{"compound": "Co2PtNiSi4", "space_group": "#6", "system": "under 3 GPa pressure", "method": "PBEsol", "longest Si bond length in the first coordination shell [Å]": 2.688, "relative change in volume ΔV/V0 [%]": -1.442}
{"compound": "Si5CGe4", "space_group": "Imm2", "system": "+1% biaxial strain in the (001) plane", "method": "PBEsol", "longest Si bond length in the first coordination shell [Å]": 2.385, "strain component in the direction normal to (001) [%]": -0.802}
{"compound": "FeB-type TiSi", "space_group": "Pnma", "system": "at 7.5 GPa", "method": "PBEsol", "longest Si bond length in the first coordination shell [Å]": 2.699, "relative change in volume ΔV/V0 [%]": -4.328}
{"compound": "SnZnSi2O6", "space_group": "#15", "system": "+0.75% isotropic strain within the (100) plane", "method": "r2SCAN", "longest Si bond length in the first coordination shell [Å]": 1.643, "strain component in the direction normal to (100) [%]": -0.463}
{"compound": "SnSiO4", "space_group": "#5", "system": "under 1.5 GPa pressure", "method": "PBE", "longest Si bond length in the first coordination shell [Å]": 1.643, "relative change in volume ΔV/V0 [%]": -7.612}
{"compound": "Mn2SiTeO7", "space_group": "Cm", "system": "-1.6% biaxial strain in the (001) plane", "method": "PBEsol", "longest Si bond length in the first coordination shell [Å]": 1.858, "strain component in the direction normal to (001) [%]": 0.830}
{"compound": "CoPdSi2", "space_group": "P21", "system": "+2% biaxial strain in the (100) plane", "method": "PBEsol", "longest Si bond length in the first coordination shell [Å]": 3.045, "strain component in the direction normal to (100) [%]": -2.209}
{"compound": "TaWGe2Si2", "space_group": "#12", "system": "+2% isotropic strain within the (010) plane", "method": "PBEsol", "longest Si bond length in the first coordination shell [Å]": 2.794, "strain component in the direction normal to (010) [%]": -1.655}
{"compound": "Ti3ZrSi4", "space_group": "#47", "system": "-0.8% isotropic strain within the (010) plane", "method": "PBEsol", "longest Si bond length in the first coordination shell [Å]": 2.921, "strain component in the direction normal to (010) [%]": 1.156}
{"compound": "ZrTiSi4", "space_group": "#12", "system": "-1.6% isotropic strain within the (100) plane", "method": "PBEsol", "longest Si bond length in the first coordination shell [Å]": 2.871, "strain component in the direction normal to (100) [%]": 1.371}
{"compound": "ZrTi3Si8", "space_group": "#38", "method": "r2SCAN", "longest Si bond length in the first coordination shell [Å]": 3.163}
{"compound": "HfTi7Si8", "space_group": "#47", "system": "+0.8% axial strain in the [010] direction", "method": "PBEsol", "longest Si bond length in the first coordination shell [Å]": 2.930, "avg. transverse strain εT [%]": -0.318}
{"compound": "Hf6CoNi3Si6", "space_group": "Cm", "system": "-1.5% biaxial strain in the (001) plane", "method": "PBEsol", "longest Si bond length in the first coordination shell [Å]": 2.835, "strain component in the direction normal to (001) [%]": 1.117}
{"compound": "orthorhombic SiS2", "space_group": "#72", "system": "under 4 GPa pressure", "method": "PBE+D3(BJ)", "longest Si bond length in the first coordination shell [Å]": 2.124, "relative change in volume ΔV/V0 [%]": -15.42}
{"compound": "TaTi3Si4", "space_group": "#47", "method": "PBEsol", "longest Si bond length in the first coordination shell [Å]": 2.892}
{"compound": "CuGaSiO4", "space_group": "#9", "system": "+1% isotropic strain within the (001) plane", "method": "r2SCAN", "longest Si bond length in the first coordination shell [Å]": 1.692, "strain component in the direction normal to (001) [%]": -0.642}
{"compound": "PtPd2Ni3Si3", "space_group": "#38", "system": "+1.6% isotropic strain within the (010) plane", "method": "PBE", "longest Si bond length in the first coordination shell [Å]": 2.650, "strain component in the direction normal to (010) [%]": -1.901}
{"compound": "CoNi3Si8", "space_group": "#65", "system": "+3% axial strain in the [001] direction", "method": "PBE", "longest Si bond length in the first coordination shell [Å]": 2.729, "avg. transverse strain εT [%]": -0.824}
{"compound": "Ca3SiSe", "space_group": "#74", "system": "-3% isotropic strain within the (001) plane", "method": "r2SCAN", "longest Si bond length in the first coordination shell [Å]": 3.027, "strain component in the direction normal to (001) [%]": 2.627}
{"compound": "Ru5Si3", "space_group": "#55", "system": "-2.4% axial strain in the [001] direction", "method": "LDA", "longest Si bond length in the first coordination shell [Å]": 3.092, "avg. transverse strain εT [%]": 0.959}
{"compound": "SiO2", "space_group": "Fddd", "method": "PBEsol", "longest Si bond length in the first coordination shell [Å]": 1.627}
{"compound": "GeSiO4", "space_group": "#65", "system": "under 4 GPa pressure", "method": "PBE", "longest Si bond length in the first coordination shell [Å]": 1.805, "relative change in volume ΔV/V0 [%]": -1.653}
{"compound": "Sc3Co2Si3", "space_group": "Cmcm", "system": "at 10 GPa", "method": "PBEsol", "longest Si bond length in the first coordination shell [Å]": 2.929, "relative change in volume ΔV/V0 [%]": -6.178}
{"compound": "W2MoGeSi5", "space_group": "#8", "system": "-0.75% isotropic strain within the (001) plane", "method": "PBE", "longest Si bond length in the first coordination shell [Å]": 2.706, "strain component in the direction normal to (001) [%]": 0.278}